Crystal  Space group  Case  Method  Remark  Result
rhombohedral iron zinc tin oxide (FeZnSn2O6)  No. 146  Co at the Fe position, 1 in 4  PBEsol  -  electronic DOS in a window of about ±0.4 eV centered on the Fermi energy 0.361 states/eV per atom; spin polarization ratio near the Fermi energy -95.58 %; total magnetic moment per cell 15.47 Bohr magnetons; highest spin magnetic moment among all atomic sites 3.562 Bohr magnetons
tetragonal PdCuZnAl intermetallic  No. 99  -  r2SCAN  -  lattice parameter a 3.038 angstrom; length of lattice vector c 5.807 angstrom
orthorhombic Ru3Co3Ge2Si4  No. 38  neutral Co-on-Ru antisite (next to 4 Co, 2 Ge, 2 Ru and 6 Si), 36-atom cell  PBEsol  -  electronic DOS in a window of about ±0.4 eV centered on the Fermi energy 0.566 states/eV per atom; spin polarization ratio near the Fermi energy -1.66 %; total magnetic moment per cell 6.068 Bohr magnetons; highest spin magnetic moment among all atomic sites 0.644 Bohr magnetons
Sr4Pt2Cu6PbAs7  Cm  middle pair  r2SCAN  -  electronic DOS in a window of about ±0.4 eV centered on the Fermi energy 0.351 states/eV per atom
RbAgHgSe2  C2/m  Cd substituting for Ag, 1 in 6  rMS-RPBEl  doubtful: it includes the strain energy of another functional's geometry  ΔE_sub -0.20 eV
AgZnGa  P3m1  (11-20) surface, 5.8 Å film  r2SCAN+D3(BJ)-ATM  -  WF 4.08 eV
monoclinic gallium aluminum nitride (Ga2AlN3)  No. 6  neutral Ga vacancy (site 4 of 4), 48-atom cell  PBEsol  -  total magnetic moment per cell 3 Bohr magnetons; highest spin magnetic moment among all atomic sites 0.495 Bohr magnetons
cubic barium strontium copper antimonide (BaSrCuSb)  No. 216  -  revPBE0  -  photon energy at which the absorption coefficient reaches 10 μm⁻¹ 1.549 eV; R at 589 nm 76.05 %; real refractive index (589 nm) 1.566; extinction coefficient κ (λ = 589 nm) 4.423; real refractive index (193 nm) 1.225; extinction coefficient κ (λ = 193 nm) 2.017